Calculated properties

amorphous Al2O3 bearing 7.2 fluorine atoms per square nanometer, In atom (in C2H6In; bonded to 2 C, and to 2 F of the surface) of reacted InMe3 (split into C2H6In (on F) and CH3 (on Al)), surface coverage 0.90 nm⁻² | PBEsol ΔSCF on r2SCAN+rVV10 geometries (remark: its lab check passed, but had no case like this; one small patch, and a learned potential made the glass; the surface is metastable, as it has a lower form; its calibration, in a metal, may not carry over; other products may be lower) | indium 3d5/2 ionisation energy referred to the adsorbate-free surface's vacuum level after calibration against a single measured line: 452.29 eV
a-InGaZnO (In:Ga:Zn = 1:1:4), O atom (bonded to 1 Ga and 3 Zn at 1.87 to 2.04 Å), defect-free, melt-quenched sample 1 | HSE06 on r2SCAN geometries (remark: such values missed their lab check; a learned potential made the glass; the sign means little, as η is near 1) | ¹⁷O quadrupolar coupling constant C_Q: 1.65 MHz
gas-phase ion-pair formation e⁻ + GeH3Me → GeH3⁺ + CH3⁻ + e⁻ | r2SCAN-D4//ωB97X-D3(BJ) (remark: not checked against measurements) | 0 K thermochemical threshold energy: 11.35 eV
HfSiO4 (space group I41/amd), B on Si's site next to interstitial H, in its lowest form at each charge | DD-r2SCAN (remark: the pair may not be bound; not checked against measurements) | lowest diagonal component of the elastic dipole tensor in its principal axes, for charge state -2 and a Fermi level at the valence band edge (positive if it swells the crystal): 0.5 eV | intermediate principal value of the elastic dipole tensor (positive = expansive) for charge state -2, Fermi level at the VBM: 3.3 eV | largest eigenvalue of the defect force-dipole tensor at charge -2, with the Fermi level at the valence band edge (positive when the defect expands the lattice): 12.6 eV
a-Si3N4 with 4.3 NH2/nm² and 4.3 NH/nm², reaction N-H* + RuCp2 → N-Ru(C5H5)* + CpH (RuCp2 = bis(cyclopentadienyl)ruthenium), A = 1.16 nm², P = 10 Pa | transition-state theory on rev-vdW-DF2//r2SCAN+rVV10 (remark: not checked against measurements; its edge-sharing tetrahedra may be unusually reactive; one patch of a glass that a learned potential made; the slab has a lower form) | Arrhenius activation energy for product desorption into the gas phase at 250 °C: 0.74 eV | log10 of the desorption rate constant of the gaseous product in s⁻¹ at 250 °C: 11.3
free pair of neutral ruthenium and mercury atoms, head-on impact, CM-frame energies, lowest electronic state obtained | scalar-relativistic MP2 (remark: not checked against measurements) | internuclear separation at closest approach for E = 1 eV: 2.191 Å | internuclear separation at closest approach for E = 3 eV: 2.017 Å | internuclear separation at closest approach for E = 10 eV: 1.781 Å | internuclear separation at closest approach for E = 30 eV: 1.523 Å | internuclear separation at closest approach for E = 100 eV: 1.237 Å
gaseous PH3, partial pressure 10 Pa in 100 Pa of N2 | unimolecular rate theory on PBE0-D3(BJ) (remark: the same calculation in ωB97M-V missed its lab check on main-group rates) | upper bound on the total one-step unimolecular decomposition rate constant, as log10(k/s⁻¹), at 100 °C: -35.0 | upper bound on the total one-step unimolecular decomposition rate constant, as log10(k/s⁻¹), at 200 °C: -25.3 | upper bound on the total one-step unimolecular decomposition rate constant, as log10(k/s⁻¹), at 300 °C: -19.0 | upper bound on the total one-step unimolecular decomposition rate constant, as log10(k/s⁻¹), at 400 °C: -14.6
polar orthorhombic (Pca2_1) ZrO2, Gd on 6.25% of cation sites, Ga on 6.25% of cation sites, compensating O vacancies on 3.12% of O sites, zero external stress, one Zr28Gd2Ga2O62 SQS supercell, one domain, index 1 for the long axis and 3 for the polar axis, pointing along P relative to fluorite | DFT-r2SCAN (remark: not checked against measurements; functionals disagree widely) | d33,f piezo coefficient of a clamped thin film (c-axis direction): 6.30 pm/V
bare RuAl (110) substrate, C atom (bonded to H and 2 C, and to Ru of the surface; one of 2 alike) of intact adsorbed Pt(MeCp)Me3, surface coverage 1.00 nm⁻² | r2SCAN ΔSCF on r2SCAN+rVV10 geometries (remark: its lab check passed, but had no case like this; partly dissociated, with a bond stretched by over 18%; at best metastable, as a reacted form is lower) | C 1s core-level binding energy (CLBE, Fermi-level reference, aligned to one measured peak): 283.75 eV
Zr5Al3C (space group P63/mcm), r2SCAN structure | HSE06 + Boltzmann transport with a constant relaxation time (remark: the same calculation in r2SCAN missed its lab check on Hall coefficients for a constant mean free path; so anisotropic that a polycrystal's value can lie far from the mean) | low-field Hall coefficient R0 for H ∥ a at T = 295 K: -4.89 ×10⁻¹⁰ m³/C | low-field ordinary Hall coefficient RH at 295 K for B ∥ c: 16.7 ×10⁻¹⁰ m³/C | orientation-averaged normal Hall coefficient at 295 K (low field, negative for n-type conduction): 2.32 ×10⁻¹⁰ m³/C
reaction MoHCp(CO)2* → MoCp(CO)2* + H* on Mo(110) | harmonic transition-state theory on optB88-vdW//rev-vdW-DF2 (remark: the same calculation in rev-vdW-DF2 missed its lab check on barriers) | 200 °C forward rate constant, log10(k/s⁻¹): 12.9 | 300 °C forward rate constant, log10(k/s⁻¹): 13.0 | 400 °C forward rate constant, log10(k/s⁻¹): 13.1 | log10 of the backward rate constant in site⁻¹ s⁻¹ at 300 °C and unit coverages: 9.2
O2 on Al/Sc-terminated Al3Sc(111) | RPBE//rev-vdW-DF2 (remark: the same calculation in rev-vdW-DF2 missed its lab check on binding energies; some starts fell apart, so it may be short-lived) | harmonic Gibbs free energy of adsorption at 10 Pa and 200 °C: -1.68 eV | harmonic Gibbs free energy of adsorption at 10 Pa and 300 °C: -1.44 eV | harmonic Gibbs free energy of adsorption at 10 Pa and 400 °C: -1.20 eV
gaseous TaCl2I, name: dichloroiodotantalum | PBE0-D3(BJ)//ωB97X-D3(BJ) (remark: not checked against measurements; a ground state's spin is unsure) | vertical ionisation energy (VIE): 7.52 eV | adiabatic ionization energy: 7.33 eV | electron affinity (adiabatic): 1.62 eV
face-centered cubic Au, interstitial oxygen diffusion, path: the lowest for long-range travel | DFT-PBEsol (remark: this method missed its lab check) | ΔVm (> 0 if the migration barrier rises under compression): 0.0 Å^3 | rate of change of the diffusion barrier with equibiaxial tensile strain in the (111) plane, lowest value over orientations: -37 meV/% | maximum ∂Em/∂ε_biax over orientations, (111) plane, tensile strain positive: 13 meV/% | strain derivative of the migration barrier for uniaxial stress along [100] (tensile strain positive): 0 meV/%
a free-standing (010) film of 6 cation layers cut from antipolar orthorhombic (Pbca) Hf0.5Zr0.5O2, indexed on a 10.0 × 5.2 × 5.1 Å cell, Hf and Zr in alternate planes, at +3% biaxial strain, bare | r2SCAN+rVV10 (remark: not checked against measurements; it may have no barrier to the lower form; only metastable) | in-plane polar displacement of cations relative to anions at the film centre (magnitude): 0.033 Å | abs. OOP polar displacement, cations vs. anions, film center: 0.004 Å
w-AlN, substitutional arsenic on the aluminum site, uncharged defects, concentration 1×10^20 cm^-3 | r2SCAN + T-matrix and Boltzmann transport (remark: this method missed its lab check) | in-plane (⊥ c) lattice thermal conductivity at 300 K: 120 W/mK | lattice contribution to the thermal conductivity in the c direction at 300 K: 116 W/mK
amorphous SiO2 with 4.1 OH per nm², C atom (in a molecule with no bond to the surface; bonded to 3 H and C) of intact adsorbed acetic acid, coverage 0.69 per nm² | PBEsol ΔSCF on r2SCAN+rVV10 geometries (remark: not checked against measurements; one small patch, and a learned potential made the glass; the surface is metastable, as it has a lower form) | chemical shift ΔEb of the carbon 1s binding energy relative to carbon bonded to 3 hydrogen atoms and to carbon in AcOH vapour: -0.48 eV
YAG (Y3Al5O12) (space group Ia-3d), Ga on Y's site | r2SCAN with HSE06 band edges (remark: the host's gap may be too narrow) | (2−/0) transition level above the valence band: 5.02 eV | (2−/0) transition level below the conduction band: 1.23 eV
LaPdSn2 (space group Cmcm), structure optimized with r2SCAN, axes chosen so that b > c > a | LAK | product of bulk resistivity and electron mean free path for current along a, with constant mean free path: 16.6 ×10⁻¹⁶ Ω m² | product of bulk resistivity and electron mean free path for current along b, with constant mean free path: 30.7 ×10⁻¹⁶ Ω m² | ρ₀λ product along c (constant mean free path approximation): 15.7 ×10⁻¹⁶ Ω m² | resistivity-mean free path product ρλ in the constant-λ approximation (from the orientationally averaged conductivity): 19.2 ×10⁻¹⁶ Ω m²
polar Pca2₁ ZrO2 containing In on 6.25% of cation sites together with compensating O-site vacancies on 1.56% of O sites, (111) film, εxx = εyy = +2%, single SQS cell (Zr30In2O63) | r2SCAN+rVV10 | mass density ρ: 5.927 g/cm3 | effective polar phonon wavenumber: 277 cm-1
zinc-blende AsGa (space group F-43m), substitutional phosphorus on the gallium site, charge +1, spin 1/2, about C3v symmetry, nucleus: As with 1 P at 2.42 Å and 3 Ga at 2.50 Å, 3.96 Å from the atom with the most spin | DD-PBE0 on HSE06 geometries (remark: rough, as it's sensitive to the k-mesh; the isotropic part lacks core polarization) | ⁷⁵As isotropic hyperfine coupling constant a_iso: 45.9 MHz | b(⁷⁵As) (anisotropic hf term, A∥ = a + 2b): 25.7 MHz
ordered In0.75Al0.25As (space group P-43m), substitutional silicon on the arsenic site, ordered phase of the alloy | r2SCAN+rVV10 with HSE06 band edges (remark: not converged with the cell's size; spin-orbit coupling matters here, and is left out; this method missed its lab check) | (−/0) acceptor level above the valence band: 0.10 eV | (−/0) acceptor level below the conduction band: 0.94 eV
Al3Ti(110)-Al surface carrying an atomic N adlayer, slab area 1.4 × 10⁻¹⁴ cm² per cell | rev-vdW-DF2 (remark: not checked against measurements) | mean reaction energy per adsorbate for forming the adlayer from N2(g), at 0.7 nm⁻²: -1.36 eV
hydroxylated (0001) surface of wurtzite ZnO with 5.6 bridging OH groups per nm², surface Zn atom (bonded to 3 O, and to O of the adsorbate; 1.3 Å below the adsorbate-free surface's top heavy atom; Zn-O 1.96 to 1.98 Å, Zn-adsorbate O 2.06 Å) beside intact adsorbed acetic acid, surface coverage 0.92 nm⁻² | HSE06 ΔSCF on r2SCAN+rVV10 geometries (remark: the slab has an unscreened polarization field; the slab's own field lowers the top's lines by roughly 0.2 eV against the substrate's; at best metastable, as a reacted form is lower; a bond of the surface opens) | XPS chemical shift of Zn 2p3/2 from the substrate component: 0.45 eV
c-Si, interstitial tungsten diffusion, path: the lowest for long-range travel, charge +1 | DFT-r2SCAN (remark: a change of spin could lower the barrier; it may have changed its form; this method missed its lab check) | activation energy for migration in the most favorable orientation, (001) biaxial strain of -2%: 2.304 eV
Ru(0001) with a (2×2) overlayer of 0.25 ML O in hcp hollow sites, reaction aniline → NHPh* + H* (by N-H scission, on the surface's metal atoms), 1.01 nm² of surface per supercell | RPBE//r2SCAN+rVV10 (remark: not checked against measurements) | reaction energy to the adsorbed products, relative to the separated reactants: 0.44 eV
non-crystalline In-Ga oxide of metal composition In:Ga = 1:1, In atom (bonded to 6 O; 3.42 Å from the defect) at interstitial H (charge -1; as a hydroxyl; nearest metals Ga at 2.5 Å, In at 2.6 Å, Ga at 2.8 Å, In at 3.2 Å and In at 3.3 Å) | DFT-r2SCAN (remark: such values missed their lab check, which had only other elements; a learned potential made the glass; metals trap two of the electrons, and in HSE06 such forms are almost never as stable as charge +1) | C_Q(¹¹⁵In): 255 MHz | EFG tensor asymmetry: 0.40
interstitial H in amorphous In-Ga-Zn oxide (In:Ga:Zn = 4:2:3), charge -1, as a hydroxyl whose O is bonded to Ga at 1.97 Å, Zn at 1.97 Å, In at 2.33 Å, with the next O 1.99 Å from H | DFT-r2SCAN (remark: a learned potential made the glass; this method's wavenumbers just missed their lab check) | O-H stretching vibration wavenumber without anharmonic correction: 3509 cm-1 | O-H bond length: 0.977 Å | H Bader charge: 0.61 e
amorphous InGaZnO4, O atom (bonded to 2 In and 1 Ga; 2.79 Å from the defect) at an O vacancy (charge 0; the missing O was bonded to 2 Ga and 1 Zn; nearest metals Ga at 1.4 Å, Ga at 1.5 Å, Zn at 2.8 Å, In at 2.9 Å and In at 3.4 Å) | DFT-r2SCAN (remark: such values missed their lab check; a learned potential made the glass; includes a lasting rearrangement of the glass) | ¹⁷O quadrupolar coupling constant C_Q: 4.93 MHz | EFG tensor asymmetry: 0.32
antiparallel-stacked heterobilayer of ZrSe2 atop GaSe with the stacking sequence AbbA BaC, sites labeled bottom to top, uppercase for anions and lowercase for cations, strained to the same lattice parameter | optB86b-vdW (remark: not checked against measurements) | valence band maximum with respect to the top-surface vacuum level: -5.718 eV | E_CBM − E_vac (top side): -5.309 eV
the gas-phase dissociation W(CF3)Cl5 → WCl5 + CF3 | ωB97M-V//ωB97X-D3(BJ) (remark: not checked against measurements) | D_0: 0.81 eV
beta-Ga2O3 (C2/m) containing 3.2×10²¹ tin atoms per cubic centimeter in place of 8.33% of its gallium atoms, neutral dopants periodically arranged on Cs sites with 6-fold oxygen coordination, undoped lattice constants from r2SCAN, SOC omitted | HSE06 on r2SCAN geometries (remark: this method missed its lab check) | rigid-band blue shift of the absorption edge of the undoped host at the same electron density: 1.958 eV | Drude effective mass of the dopant-free host with as many conduction electrons, modelled with rigid bands: 0.564 m0 | bare plasma frequency ωp of the pristine host under rigid-band n-type doping to the same carrier density: 2.78 eV